First-principles data

* Ge3 Sn1 Te4 [Amm2]: HSE06 (remark: doubtful: it includes the strain energy of another functional's geometry) energy of mixing from GeTe and SnTe in the I4/mmm structure 9.497 meV/atom